First-principles data

r2SCAN+rVV10 gives Bi3O2S3 (Cmce, no. 64) a density ρ of 7.72 g/cm^3, a formation energy with respect to competing phases of 47 meV per atom, a crystal binding energy relative to isolated atoms of 3.64 eV/atom and a DOS at E_F of 0.07 per eV per atom.
r2SCAN gives the (10-11) surface plane of Ta8Ir (R-3, no. 148) a surface energy γ of 3.0 J m⁻².
r2SCAN+rVV10 predicts that AgC6N5H4 (P-1, no. 2) has a bulk modulus B of 21 GPa.
derived from HSE06, and from the study of doping limits (r2SCAN, against HSE06's band edges) predicts that columbite TiO2 has a Fermi energy range ΔE_F between the two doping limits of 2.85 eV.
r2SCAN gives K2Ni2C12O12·2H2O (P21/c, no. 14) a theoretical E_g of 2.9 eV.
r2SCANh gives Mg4HfTi5O16 (Cm, no. 8) an atomic volume of 11 Å^3/atom.
r2SCAN gives the (331) surface plane of rock-salt GaN a surface energy γ of 1.1 J m⁻².
r2SCAN gives Cs12MnIr3F28 (Immm, no. 71) an atomic volume of 20 Å^3/atom.
r2SCANh predicts that In8SnSi7O28 (Cm, no. 8) has a ΔE_f of -2.4 eV/atom.
r2SCAN+rVV10 gives Ba2Ni2Ga (P-3m1, no. 164) an atomic volume of 28 Å^3/atom.
derived from HSE06, and from the study of doping limits (r2SCAN+rVV10, against HSE06's band edges) predicts that Mg2PN3 (Cmc21, no. 36) has a Fermi energy range ΔE_F between the two doping limits of 3.92 eV.
r2SCAN predicts that Ba4ZrN4 (P-1, no. 2) has an atomic volume of 23 Å^3/atom.
HSE06 predicts that Sn2(PO4)Cl (Ama2, no. 40) has a theoretical E_g of 3.5 eV.
r2SCAN predicts that HfZrC2 (R-3m, no. 166) has a density ρ of 9.54 g/cm^3, a formation energy with respect to competing phases of 2 meV per atom, a crystal binding energy relative to isolated atoms of 7.86 eV/atom and a DOS at E_F of 0.12 per eV per atom.
vdW-DF3-opt2 predicts that MgCdTe2 (P-4m2, no. 115) has a ΔE_f of -0.6 eV/atom.
r2SCAN gives MgIn2GeN4 (I-42m, no. 121) a crystal elongation from the Wulff construction of 1, an equilibrium crystal shape (ECS) flatness of 1, a Wulff area ratio A_{hkl}/A_total for the dominant form of 64 %, a surface energy weighted by Wulff facet area fractions of 1.73 J m⁻², an E_form (5 nm NP) of -0.182 eV/atom and a sphericity of the equilibrium crystal shape of 0.91.